Simulation summary

Calculations on a supported Cu4 cluster on low-cristobalite SiO₂(101) covered with OSiMe3 at 2.4 groups/nm² and OH at 2.4 groups/nm² (putative global minimum, unreacted with the surface) with r2SCAN+rVV10 (remark: this method missed its lab check; an atom lies within the surface; may include a change of the surface itself; includes the cost of raising sunken adatoms to the surface) yield an energy released per atom when isolated adatoms aggregate into the cluster (positive if exothermic) of 1.48 eV and a reaction energy for cluster(N) → cluster(N−1) + isolated adatom, all adsorbed of 2.24 eV.
With HSE06+D3(BJ)//r2SCAN+rVV10, we obtain for Ag_6 on clean GaN(101̄0) (putative global minimum, unreacted with the surface) (remark: the same calculation in r2SCAN+rVV10 missed its lab check; a larger cell may hold a lower, longer shape) an energy released per atom when isolated adatoms aggregate into the cluster (positive if exothermic) of 0.71 eV, a per-atom atomization energy of the supported cluster, to free atoms and the bare surface of 2.23 eV and a fragmentation energy, N → 4 + 2 atoms, both fragments adsorbed of 0.55 eV.
Calculations on Pt_5/ML-MoS₂ (ML = monolayer) (putative global minimum, unreacted with the surface) with rev-vdW-DF2 (remark: the same calculation in r2SCAN+rVV10 missed its lab check) yield an energy released per atom when isolated adatoms aggregate into the cluster (positive if exothermic) of 0.92 eV, a reaction energy for cluster(N) → cluster(N−1) + isolated adatom, all adsorbed of 1.17 eV, a per-atom energy with the bulk metal as zero of 1.90 eV and a fragmentation energy, N → 3 + 2 atoms, both fragments adsorbed of 2.70 eV.
Calculations on cluster of 2 Cu atoms on Ag(111) (putative global minimum, unreacted with the surface) with DFT-PBEsol (remark: the same calculation in r2SCAN+rVV10 missed its lab check) yield an energy released per atom when isolated adatoms aggregate into the cluster (positive if exothermic) of 0.14 eV, a reaction energy for cluster(N) → cluster(N−1) + isolated adatom, all adsorbed of 0.27 eV, a per-atom energy with the bulk metal as zero of 1.18 eV and a per-atom atomization energy of the supported cluster, to free atoms and the bare surface of 2.89 eV.
Calculations on a 2-atom Al cluster on bare TiN(100) (lowest form found, unreacted with the surface) with DFT-PBEsol (remark: the same calculation in r2SCAN+rVV10 missed its lab check) yield an energy released per atom when isolated adatoms aggregate into the cluster (positive if exothermic) of 0.42 eV, a reaction energy for cluster(N) → cluster(N−1) + isolated adatom, all adsorbed of 0.84 eV, a per-atom energy with the bulk metal as zero of 0.58 eV and a per-atom atomization energy of the supported cluster, to free atoms and the bare surface of 3.23 eV.
With DFT-PBEsol, we obtain for a 4-atom Ta cluster on bare cubic TaN(100), distorted (lowest form found, unreacted with the surface) (remark: the same calculation in r2SCAN+rVV10 missed its lab check; rests on an intact structure that is metastable against reacting with the surface; a soft, vacancy-free slab, unlike the real crystal) an energy released per atom when isolated adatoms aggregate into the cluster (positive if exothermic) of 1.75 eV, a reaction energy for cluster(N) → cluster(N−1) + isolated adatom, all adsorbed of 3.07 eV, a per-atom energy with the bulk metal as zero of 1.44 eV, a per-atom atomization energy of the supported cluster, to free atoms and the bare surface of 7.49 eV and a fragmentation energy, N → 2 + 2 atoms, both fragments adsorbed of 2.79 eV.
Calculations on Ni_6/ML-WS₂ (ML = monolayer) (putative global minimum, unreacted with the surface) with r2SCAN+rVV10 (remark: this method missed its lab check) yield an energy released per atom when isolated adatoms aggregate into the cluster (positive if exothermic) of 0.16 eV, a reaction energy for cluster(N) → cluster(N−1) + isolated adatom, all adsorbed of 0.18 eV, a per-atom energy with the bulk metal as zero of 1.70 eV, a per-atom atomization energy of the supported cluster, to free atoms and the bare surface of 3.15 eV, a fragmentation energy, N → 4 + 2 atoms, both fragments adsorbed of 0.35 eV and a fragmentation energy, N → 3 + 3 atoms, both fragments adsorbed of 0.28 eV.
With rev-vdW-DF2, we obtain for a 3-atom Rh cluster adsorbed on H-passivated Si(100)-2×1, one H bonded to every dimer atom (lowest-energy configuration found, surface reaction allowed) (remark: the same calculation in r2SCAN+rVV10 missed its lab check; an atom lies within the surface; it reacts with the surface, and a lower structure may well be missing) an energy released per atom when isolated adatoms aggregate into the cluster (positive if exothermic) of 0.71 eV, a per-atom energy with the bulk metal as zero of 0.45 eV and a per-atom atomization energy of the supported cluster, to free atoms and the bare surface of 5.66 eV.
With RPBE, we obtain for Ti_4 on clean TiC(100) (putative global minimum, unreacted with the surface) (remark: the same calculation in r2SCAN+rVV10 missed its lab check; rests on an intact structure that is metastable against reacting with the surface) an energy released per atom when isolated adatoms aggregate into the cluster (positive if exothermic) of 0.49 eV, a per-atom energy with the bulk metal as zero of 0.76 eV, a per-atom atomization energy of the supported cluster, to free atoms and the bare surface of 4.05 eV and a fragmentation energy, N → 2 + 2 atoms, both fragments adsorbed of 0.92 eV.
With RPBE, we obtain for cluster of 6 Co atoms on Rh(111) (putative global minimum, unreacted with the surface) (remark: the same calculation in r2SCAN+rVV10 missed its lab check) an energy released per atom when isolated adatoms aggregate into the cluster (positive if exothermic) of 0.57 eV, a reaction energy for cluster(N) → cluster(N−1) + isolated adatom, all adsorbed of 0.84 eV, a per-atom energy with the bulk metal as zero of 0.59 eV, a per-atom atomization energy of the supported cluster, to free atoms and the bare surface of 3.76 eV, a fragmentation energy, N → 4 + 2 atoms, both fragments adsorbed of 1.34 eV and a fragmentation energy, N → 3 + 3 atoms, both fragments adsorbed of 0.99 eV.
Calculations on Ru_4 on clean TaC(100) (putative global minimum, unreacted with the surface) with r2SCAN+rVV10 (remark: this method missed its lab check; its magnetic state differs between methods) yield an energy released per atom when isolated adatoms aggregate into the cluster (positive if exothermic) of 0.74 eV, a reaction energy for cluster(N) → cluster(N−1) + isolated adatom, all adsorbed of 0.93 eV, a per-atom energy with the bulk metal as zero of 1.32 eV, a per-atom atomization energy of the supported cluster, to free atoms and the bare surface of 5.35 eV and a fragmentation energy, N → 2 + 2 atoms, both fragments adsorbed of 0.92 eV.
With r2SCAN+rVV10, we obtain for a supported Ta_2 cluster on hydroxylated α-Al₂O₃(0001) at a bridging-OH density of 15.3 nm⁻² (putative global minimum, unreacted with the surface) (remark: this method missed its lab check; rests on an intact structure that is metastable against reacting with the surface) an energy released per atom when isolated adatoms aggregate into the cluster (positive if exothermic) of 1.67 eV, a reaction energy for cluster(N) → cluster(N−1) + isolated adatom, all adsorbed of 3.35 eV, a per-atom energy with the bulk metal as zero of 5.13 eV and a per-atom atomization energy of the supported cluster, to free atoms and the bare surface of 3.17 eV.
With r2SCAN+rVV10, we obtain for cluster of 2 Sn atoms on Cu(100) (putative global minimum, unreacted with the surface) (remark: this method missed its lab check) an energy released per atom when isolated adatoms aggregate into the cluster (positive if exothermic) of 0.07 eV, a reaction energy for cluster(N) → cluster(N−1) + isolated adatom, all adsorbed of 0.13 eV and a per-atom atomization energy of the supported cluster, to free atoms and the bare surface of 4.09 eV.
With DFT-PBEsol, we obtain for Mo_3/Gr (putative global minimum, unreacted with the surface) (remark: the same calculation in r2SCAN+rVV10 missed its lab check) an energy released per atom when isolated adatoms aggregate into the cluster (positive if exothermic) of 2.88 eV, a per-atom energy with the bulk metal as zero of 3.84 eV and a per-atom atomization energy of the supported cluster, to free atoms and the bare surface of 3.28 eV.
With RPBE, we obtain for a 2-atom Ir cluster on bare WC(0001), ending in W (lowest form found, unreacted with the surface) (remark: the same calculation in r2SCAN+rVV10 missed its lab check) an energy released per atom when isolated adatoms aggregate into the cluster (positive if exothermic) of -0.03 eV, a reaction energy for cluster(N) → cluster(N−1) + isolated adatom, all adsorbed of -0.07 eV, a per-atom energy with the bulk metal as zero of -0.03 eV and a per-atom atomization energy of the supported cluster, to free atoms and the bare surface of 6.56 eV.
Calculations on cluster of 2 Cu atoms on Ru(0001) (putative global minimum, unreacted with the surface) with r2SCAN+rVV10 (remark: this method missed its lab check; the program warned about an electronic state) yield an energy released per atom when isolated adatoms aggregate into the cluster (positive if exothermic) of 0.10 eV and a reaction energy for cluster(N) → cluster(N−1) + isolated adatom, all adsorbed of 0.21 eV.
Calculations on a 2-atom Ir cluster on the bare α-MoO₃(010) surface (putative global minimum, unreacted with the surface) with r2SCAN+rVV10 (remark: this method missed its lab check) yield an energy released per atom when isolated adatoms aggregate into the cluster (positive if exothermic) of 0.31 eV, a reaction energy for cluster(N) → cluster(N−1) + isolated adatom, all adsorbed of 0.62 eV, a per-atom energy with the bulk metal as zero of 2.97 eV and a per-atom atomization energy of the supported cluster, to free atoms and the bare surface of 4.61 eV.
With r2SCAN+rVV10, we obtain for cluster of 4 Ta atoms on Al(111) (putative global minimum, unreacted with the surface) (remark: this method missed its lab check; rests on an intact structure that is metastable against reacting with the surface) an energy released per atom when isolated adatoms aggregate into the cluster (positive if exothermic) of 1.88 eV, a reaction energy for cluster(N) → cluster(N−1) + isolated adatom, all adsorbed of 2.07 eV, a per-atom energy with the bulk metal as zero of 2.12 eV and a per-atom atomization energy of the supported cluster, to free atoms and the bare surface of 6.18 eV.
Calculations on Mo_2 on clean RuO₂(110) (putative global minimum, unreacted with the surface) with r2SCAN+rVV10 (remark: this method missed its lab check; a much lower form may have been missed; rests on an intact structure that is metastable against reacting with the surface; the slab's magnetism may be an artefact; a cluster changed between flat and heaped in this method) yield an energy released per atom when isolated adatoms aggregate into the cluster (positive if exothermic) of 0.80 eV, a reaction energy for cluster(N) → cluster(N−1) + isolated adatom, all adsorbed of 1.60 eV, a per-atom energy with the bulk metal as zero of 0.90 eV and a per-atom atomization energy of the supported cluster, to free atoms and the bare surface of 5.09 eV.
Calculations on a 5-atom Ru cluster on Mo(110) (lowest form found, unreacted with the surface) with RPBE (remark: the same calculation in r2SCAN+rVV10 missed its lab check) yield an energy released per atom when isolated adatoms aggregate into the cluster (positive if exothermic) of 0.05 eV, a reaction energy for cluster(N) → cluster(N−1) + isolated adatom, all adsorbed of 0.06 eV, a per-atom energy with the bulk metal as zero of 0.16 eV, a per-atom atomization energy of the supported cluster, to free atoms and the bare surface of 5.82 eV and a fragmentation energy, N → 3 + 2 atoms, both fragments adsorbed of 0.26 eV.
Calculations on a 4-atom Mo cluster on monolayer 1T-PtSe2 (lowest form found, unreacted with the surface) with r2SCAN+rVV10 (remark: this method missed its lab check; rests on an intact structure that is metastable against reacting with the surface; the heaped form may be barely stable, or a saddle) yield an energy released per atom when isolated adatoms aggregate into the cluster (positive if exothermic) of 1.43 eV, a reaction energy for cluster(N) → cluster(N−1) + isolated adatom, all adsorbed of 1.94 eV, a per-atom energy with the bulk metal as zero of 2.93 eV, a per-atom atomization energy of the supported cluster, to free atoms and the bare surface of 3.05 eV and a fragmentation energy, N → 2 + 2 atoms, both fragments adsorbed of 2.82 eV.
Calculations on cluster of 5 Rh atoms on W(110) (putative global minimum, unreacted with the surface) with RPBE (remark: the same calculation in r2SCAN+rVV10 missed its lab check) yield an energy released per atom when isolated adatoms aggregate into the cluster (positive if exothermic) of 0.11 eV, a reaction energy for cluster(N) → cluster(N−1) + isolated adatom, all adsorbed of 0.19 eV, a per-atom energy with the bulk metal as zero of -0.87 eV, a per-atom atomization energy of the supported cluster, to free atoms and the bare surface of 5.86 eV and a fragmentation energy, N → 3 + 2 atoms, both fragments adsorbed of 0.41 eV.
With DFT-PBEsol, we obtain for 4-atom Ir nanocluster on adsorbate-free beta-Si₃N₄(0001) (putative global minimum, unreacted with the surface) (remark: the same calculation in r2SCAN+rVV10 missed its lab check; the surface is metastable, as it has a lower form) an energy released per atom when isolated adatoms aggregate into the cluster (positive if exothermic) of 0.15 eV, a reaction energy for cluster(N) → cluster(N−1) + isolated adatom, all adsorbed of -0.31 eV, a per-atom energy with the bulk metal as zero of 1.36 eV, a per-atom atomization energy of the supported cluster, to free atoms and the bare surface of 7.01 eV and a fragmentation energy, N → 2 + 2 atoms, both fragments adsorbed of -0.70 eV.
Calculations on cluster of 5 Cu atoms on Pt(111) (putative global minimum, unreacted with the surface) with DFT-PBEsol (remark: the same calculation in r2SCAN+rVV10 missed its lab check) yield an energy released per atom when isolated adatoms aggregate into the cluster (positive if exothermic) of 0.26 eV, a reaction energy for cluster(N) → cluster(N−1) + isolated adatom, all adsorbed of 0.42 eV, a per-atom energy with the bulk metal as zero of 0.22 eV, a per-atom atomization energy of the supported cluster, to free atoms and the bare surface of 3.86 eV and a fragmentation energy, N → 3 + 2 atoms, both fragments adsorbed of 0.64 eV.